formula, symmetry, case, theory, Bader charge on Al in the most stable configuration [e], local magnetic moment on Al in the most stable configuration [μ_B], ΔV_rel (ground state) [Å3], d_min(Al-Ta) in the lowest-energy configuration [Å]
N3 Ta4, I4/mmm, "interstitial Al (Alᵢ) diffusion, rock-salt (B1) derivative with ordered vacancies", r2SCAN meta-GGA, 0.86, 0, 14.3, 2.35